Computed values

formula; case; theory; remark; result
fcc Al(100) with a thin melt-quenched SiO2 overlayer; 40 atoms/nm² layer, averaged over 2 samples, 128 Å² surface cell; r²SCAN; a learned potential made the layer; "mean Al-O bond length between added atoms and the substrate 1.83 Å; mean Al-Si bond length between added atoms and the substrate 2.48 Å"
RhAl(110) substrate with the CsCl-type structure and a thin melt-quenched SiO2 coating; 39 atoms/nm² layer, averaged over 2 samples, 100 Å² surface cell; r²SCAN; a learned potential made the layer; "mean Al-O bond length between added atoms and the substrate 1.87 Å; mean Rh-O bond length between added atoms and the substrate 2.39 Å; mean Rh-Si bond length between added atoms and the substrate 2.27 Å"